{"formula": "Au2CaGeSe4", "sg": "I222, No. 23", "case": "p-type conduction", "xc": "r2SCAN with spin–orbit coupling", "remark": "The undoped crystal's own electrons and holes change the coefficient by 10 μV/K or more up to 10¹⁸ per cm³ at 900 K, and the second set's often at heavier doping and lower temperature too. Those values hang on the gap, and on giving electrons and holes the same relaxation time. r2SCAN usually makes a gap too narrow. HSE06 gives these bands a gap of 1.52 eV", "Seebeck coefficient at 900 K and a carrier concentration of 1e+18 cm⁻³ [μV/K]": 581, "Seebeck coefficient at 900 K and a carrier concentration of 1e+19 cm⁻³ [μV/K]": 394, "Seebeck coefficient at 900 K and a carrier concentration of 1e+20 cm⁻³ [μV/K]": 203, "Seebeck coefficient at 900 K and a carrier concentration of 1e+21 cm⁻³ [μV/K]": 62}
{"formula": "BaSi2O2N2", "sg": "Pbcn, No. 60", "case": "p-type conduction", "xc": "r2SCAN with spin–orbit coupling", "Seebeck coefficient at 900 K and a carrier concentration of 1e+18 cm⁻³ [μV/K]": 774, "Seebeck coefficient at 900 K and a carrier concentration of 1e+19 cm⁻³ [μV/K]": 576, "Seebeck coefficient at 900 K and a carrier concentration of 1e+20 cm⁻³ [μV/K]": 379, "Seebeck coefficient at 900 K and a carrier concentration of 1e+21 cm⁻³ [μV/K]": 197}